Calculated properties

crystal & space group & functional & volume [Å³ per atom] \\
\hline
Li8CrO6 & R-3 & PBEsol & 8.0 \\
ordered LiBr$_{0.5}$Cl$_{0.5}$ & R$\bar{3}$m & r2SCAN & 18.4 \\
ordered Cd$_2$NiSe$_{1.5}$Te$_{1.5}$ & Pm & SevenNet-l3i5 (machine-learned potential) & 28.0 \\
ordered Ti$_2$Mg$_{0.5}$Zn$_{0.5}$S$_4$ & F$\bar{4}$3m & MACE-MPA-0 (machine-learned potential) & 19.1 \\